First-principles data

| Compound | Symmetry | Case | Method | Cell volume per atom [Å³/atom] |
|---|---|---|---|---|
| BaCuTiH6 | F-43m | uniaxial [111] strain of -1% | PET-OMat-S (machine-learned potential) | 12.7 |
| Ba4MgO5 | I4/m | - | GGA-PBEsol | 18.3 |